Computed values

Calculations on the (001) surface of RbO4I [I41/a] (6.5 Å film) with SevenNet-0 (machine-learned potential) yield a surface energy of 0.11 J/m^2.
Calculations on Ga$_6$Ni$_4$La [P$\bar{6}$m2] with DFT-LDA (remark: doubtful: it includes the strain energy of another functional's geometry) yield a ΔE$_f$ of -0.52 eV per atom.
Calculations on a neutral Au-on-Sb antisite (site 3 of 3) in Au5Sb3 [Pmm2] (32-atom cell) with HSE03 (remark: doubtful) yield a DOS within ~0.4 eV of E$_F$ of 0.286 states/eV per atom.
With DFT (PBEsol), we obtain for a N-for-O substitution ($\mathrm{N_{O}}$) in a sheet of ZnSr$_2$O$_2$I$_2$ (sublattice concentration 1/8) (remark: doubtful: the moment doesn't fit the electron count, so bands are partly filled on this k-mesh) a net μ$_{spin}$ per cell of 0.778 μ_B and a largest local magnetic moment (spin contribution) of 0.277 μ_B.
With vdW-DF-C09, we obtain for Zr$_4$CaSr$_3$O$_{12}$ [P$\bar{4}$2m] (remark: doubtful: it includes the strain energy of another functional's geometry) a SrZrO$_3$–CaZrO$_3$ mixing energy (I4/mcm endmembers as reference) of 2.337 meV/atom.
Calculations on Ir substituting for Ge in Fe3Ge [Pm-3m] (1 in 8) with HSE12 yield a DOS within ~0.4 eV of E$_F$ of 0.321 states/eV per atom, a DOS spin polarization near E$_F$ of -34.55 %, a net μ$_{spin}$ per cell of 75 μ_B and a largest local magnetic moment (spin contribution) of 3.312 μ_B.
Calculations on Sr$_2$OTe [Cmcm] with GAM yield a calculated energy gap of 1.33 eV.
Calculations on Zn$_3$Cd$_4$MgS$_8$ [Cm] with HSE06 hybrid DFT yield a ΔE$_f$ of -0.94 eV per atom.
With DFT (PBEsol), we obtain for a Sn-for-In substitution ($\mathrm{Sn_{In}}$) (3-fold site) in In$_3$Ir [Cmcm] (sublattice concentration 1/18) a DOS within ~0.4 eV of E$_F$ of 0.391 states/eV per atom.
Calculations on a Mn-for-Co substitution ($\mathrm{Mn_{Co}}$) (site 2 of 4) in Ni$_3$PtCo$_4$ [R3m] (25% Mn doping) with DFT (PBEsol) yield a DOS within ~0.4 eV of E$_F$ of 1.369 states/eV per atom, a DOS spin polarization near E$_F$ of -37.21 %, a net μ$_{spin}$ per cell of 6.572 μ_B and a largest local magnetic moment (spin contribution) of 1.734 μ_B.
With rVV10, we obtain for a neutral Ga vacancy defect ($\mathrm{Vac_{Ga}}$) (site 3 of 8) in Ga$_8$TeSe$_5$S$_2$ [P1] (32-atom supercell, referenced to the pure elements) (remark: doubtful) an E$_f$ of 2.12 eV.
Calculations on a neutral interstitial H atom ($\mathrm{H_{i}}$) in PtHfGe [Pnma] (24-atom supercell, referenced to the pure elements) with DFT (PBEsol) yield an E$_f$ of 0.43 eV.